Simulation summary

Q: What does DFT (r2SCAN) give for GdFeNiCu [No. 160]?
A: The K$_0$ is 108 GPa.

Q: What does DFT-PBEsol give for W3Ge2 [I4/mmm]?
A: The K$_0$ is 233 GPa.

Q: What does DFT (r2SCAN) give for Sc6WO12 [R-3]?
A: The K$_0$ is 113 GPa.

Q: What does DFT (r2SCAN) give for Sc$_7$Ni$_2$Ga [No. 137]?
A: The K$_0$ is 77 GPa.

Task: estimate the DFT-PBEsol result for LiBe$_3$Al$_2$ [No. 194].
Answer: K$_0$ 77 GPa

Q: What does DFT (r2SCAN) give for CO2 [P42/mnm]?
A: The K$_0$ is 7 GPa.
In experiments on CO2 (I, Pa-3), the bulk modulus is 6 GPa (high-pressure phase, zero-pressure value).

Task: estimate the r2SCAN+rVV10 result for AcBi2 [P-1].
Answer: K$_0$ 48 GPa

Task: estimate the DFT (r2SCAN) result for Pd$_7$Ge [No. 225].
Answer: K$_0$ 182 GPa

Q: What does DFT (r2SCAN) give for PdCdAs [No. 216]?
A: The K$_0$ is 103 GPa.

Q: What does DFT (r2SCAN) give for Li$_3$Pd$_2$H$_7$ [No. 139]?
A: The K$_0$ is 74 GPa.

Task: estimate the DFT (r2SCAN) result for PbGaSbO$_6$ [No. 102].
Answer: K$_0$ 188 GPa

Q: What does DFT (r2SCAN) give for HfTa11C6 [P31m]?
A: The K$_0$ is 263 GPa.

Task: estimate the DFT (r2SCAN) result for Na$_4$Ga$_3$Ti$_3$O$_{12}$Cl [No. 218].
Answer: K$_0$ 45 GPa

Q: What does DFT (r2SCAN) give for Tb$_2$Ni$_6$Al$_9$Sn [No. 191]?
A: The K$_0$ is 127 GPa.

Q: What does r2SCAN+rVV10 give for Ti$_5$Sn$_3$O [No. 193]?
A: The K$_0$ is 133 GPa.

Q: What does DFT (r2SCAN) give for Li$_4$NiGa$_2$ [No. 166]?
A: The K$_0$ is 47 GPa.